## orthorhombic Br₂Cl₂Cs₂Pt (Pmm2), -3% biaxial strain in the (001) plane, other dimensions held
vdW-DF3-opt2 results
energy relative to the unstrained cell: 8.116 meV/atom
mean in-plane stress, positive in tension: -1.153 GPa

## fcc Ir (Fm-3m), +1.6% biaxial strain in the (111) plane, other dimensions held
PET-OMAD-S (machine-learned potential) results
energy relative to the unstrained cell: 19.37 meV/atom
mean in-plane stress, positive in tension: 12.48 GPa

## rhombohedral HfMgN₂ (R-3m), -1% uniaxial strain along [0001]
LDA results
energy relative to the unstrained cell: 1.234 meV/atom
uniaxial stress, positive in tension: -3.649 GPa

## orthorhombic AsGeSe (Pnna), +1.5% biaxial strain in the (001) plane
PET-MAD-S 1.6+D3(BJ) (machine-learned potential) results
energy relative to the unstrained cell: 3.092 meV/atom
mean in-plane stress, positive in tension: 1.270 GPa

## tetragonal copper aluminum diselenide (CuAlSe₂) (P4₂/m), +1.5% biaxial strain in the (001) plane
SOGGA results
energy relative to the unstrained cell: 0.964 meV/atom
mean in-plane stress, positive in tension: 0.484 GPa

## 3R-MoS2 (R3m), +1.2% shear strain between [1-100] and [0001]
GFN1-xTB (tight binding) results
remark: doubtful: it relaxed to a cell whose proportions differ from the given one's by over 8%
energy relative to the unstrained cell: 0.080 meV/atom
shear stress: 0.117 GPa

## monoclinic ordered Hf₀.₅Zr₀.₅V₅ (C2/m), -1.6% biaxial strain in the (001) plane
MACE-MPA-0 (machine-learned potential) results
energy relative to the unstrained cell: 3.521 meV/atom
mean in-plane stress, positive in tension: -2.366 GPa

## tetragonal BaCa₂OP₂Sr (I4mm), +1% uniaxial strain along [001], other dimensions held
r2SCAN results
energy relative to the unstrained cell: 0.694 meV/atom
uniaxial stress, positive in tension: 0.881 GPa

## CdHgZn2Se4 (P3m1), +2.25% shear strain between [11-20] and [1-100]
Stillinger-Weber (force field) results
energy relative to the unstrained cell: 1.215 meV/atom
shear stress: 0.684 GPa

## trigonal Hg₂Mg₄SeTe₅ (P3m1), -0.8% uniaxial strain along [11-20]
PET-OMat-S (machine-learned potential) results
energy relative to the unstrained cell: 0.237 meV/atom
uniaxial stress, positive in tension: -0.276 GPa

## orthorhombic Al₃PSb₂ (Imm2), +3% biaxial strain in the (001) plane
PBEsol+D3 results
energy relative to the unstrained cell: 12.42 meV/atom
mean in-plane stress, positive in tension: 2.469 GPa

## cubic AlF₆Sr (Fm-3m), +2.4% biaxial strain in the (001) plane
PET-MAD-S 1.6 (machine-learned potential) results
energy relative to the unstrained cell: 8.620 meV/atom
mean in-plane stress, positive in tension: 2.955 GPa

## AgAcPH (P4/nmm), +1.2% shear strain between [100] and [001]
SevenNet-0 (machine-learned potential) results
energy relative to the unstrained cell: 0.363 meV/atom
shear stress: 0.520 GPa

## tetragonal Ge₂Si₃Sn (I-4m2), -1.2% uniaxial strain along [001]
GFN1-xTB (tight binding) results
energy relative to the unstrained cell: 0.737 meV/atom
uniaxial stress, positive in tension: -0.793 GPa

## CdI2-type hafnium disulfide, +1.5% uniaxial strain along [11-20]
r²SCAN+rVV10 results
energy relative to the unstrained cell: 2.131 meV/atom
uniaxial stress, positive in tension: 2.124 GPa

## trigonal silver aluminum selenide (AgAlSe₂) (P3m1), +0.75% uniaxial strain along [1-100]
PBEsol results
energy relative to the unstrained cell: 0.273 meV/atom
uniaxial stress, positive in tension: 0.581 GPa

## hexagonal-diamond germanium, +3% uniaxial strain along [1-100], other dimensions held
Tersoff (force field) results
energy relative to the unstrained cell: 9.567 meV/atom
uniaxial stress, positive in tension: 4.418 GPa

## BeAg2GeTe3Se (P1), +3% biaxial strain in the (001) plane
r2SCAN results
energy relative to the unstrained cell: 7.257 meV/atom
mean in-plane stress, positive in tension: 1.376 GPa

## orthorhombic I₄Na₂Pb (Cmmm), +1.2% biaxial strain in the (001) plane
LDA results
energy relative to the unstrained cell: 0.878 meV/atom
mean in-plane stress, positive in tension: 0.335 GPa

## rhombohedral BiF₆K₂Rb (R3), +2% biaxial strain in the (11-20) plane
MACE-MPA-0 (machine-learned potential) results
energy relative to the unstrained cell: 1.798 meV/atom
mean in-plane stress, positive in tension: 0.628 GPa

## rhombohedral lanthanum aluminate, +2.25% shear strain between [1-100] and [11-20]
r2SCAN results
energy relative to the unstrained cell: 1.859 meV/atom
shear stress: 2.714 GPa

## trigonal GaIn₂P₃ (P3m1), -1.5% biaxial strain in the (0001) plane
r2SCAN results
energy relative to the unstrained cell: 5.466 meV/atom
mean in-plane stress, positive in tension: -2.449 GPa

## rhombohedral ordered HgS₀.₂Se₀.₂Te₀.₆ (R3m), -1% uniaxial strain along [0001]
r2SCAN results
energy relative to the unstrained cell: 0.543 meV/atom
uniaxial stress, positive in tension: -0.525 GPa

## tetragonal ordered BeSn₀.₅Si₀.₅As₂ (I-4), -1.6% biaxial strain in the (110) plane
vdW-DF-cx results
energy relative to the unstrained cell: 5.448 meV/atom
mean in-plane stress, positive in tension: -2.650 GPa